Simulation summary

Crystal, System, Theory, Remark, Result
a regular Si-O bond near the interface of monoclinic HfO2(001) on amorphous SiO2, "0.6 Å into the amorphous SiO2 from interface 1, total charge 0, reaction: Si-O + H2 → Si-H + H-O", r2SCAN+rVV10 + transition-state theory with a kT/h prefactor, "one path at one site in one model; the bonds that change differ from those named; may include a change elsewhere in the stack; more than one step, with one saddle converged; not checked against measurements", "log₁₀ of the forward reaction rate (s⁻¹) including zero-point energy at 125 °C -18.9; log₁₀ of the forward reaction rate (s⁻¹) including zero-point energy at 400 °C -5.7; log10 of the backward rate constant in s⁻¹, including ZPE correction, at 125 °C -3.0; log10 of the backward rate constant in s⁻¹, including ZPE correction, at 400 °C 3.7"
missing O atom near the interface of amorphous HfO2 with amorphous InGa3Zn2O8, "1.0 Å into the amorphous HfO2 from interface 1, total charge +2, reaction: H in the O vacancy + H on a nearby anion → the vacancy + H2", HSE06 + transition-state theory with a kT/h prefactor, one path at one site in one model; the H2 is bound to the site; the reactants have a lower arrangement; not checked against measurements, log₁₀ of the forward reaction rate (s⁻¹) including zero-point energy at 125 °C 6.5; log₁₀ of the forward reaction rate (s⁻¹) including zero-point energy at 400 °C 9.4
an N vacancy near the interface of Si2N2O on Si(001), "0.2 Å into the Si from interface 1, total charge +2, reaction: H in the N vacancy → the vacancy + H on a nearby anion", HISS + transition-state theory with a kT/h prefactor, one path at one site in one model; not checked against measurements, "log₁₀ of the forward reaction rate (s⁻¹) including zero-point energy at 125 °C -17.4; log₁₀ of the forward reaction rate (s⁻¹) including zero-point energy at 400 °C -4.8; log10 of the backward rate constant in s⁻¹, including ZPE correction, at 125 °C -9.5; log10 of the backward rate constant in s⁻¹, including ZPE correction, at 400 °C -0.1"
threefold-coordinated Si atom bonded to two Ge and one Si close to the interface between a HfO2/SiO2 bilayer and Si0.75Ge0.25(001) epitaxially strained to Si, "0.6 Å into the Si0.75Ge0.25 from interface 4, the lower (001) face of Si0.75Ge0.25 against SiO2, total charge +1, reaction: Si-H + H in a bond of the channel → bare Si + H2", r2SCAN + transition-state theory with a kT/h prefactor, one path at one site in one model; a lower spin state wasn't relaxed; the same calculation in HSE06 missed its lab check, "log₁₀ of the forward reaction rate (s⁻¹) including zero-point energy at 125 °C 4.2; log₁₀ of the forward reaction rate (s⁻¹) including zero-point energy at 400 °C 8.0; log10 of the backward rate constant in s⁻¹, including ZPE correction, at 125 °C 8.5; log10 of the backward rate constant in s⁻¹, including ZPE correction, at 400 °C 10.5"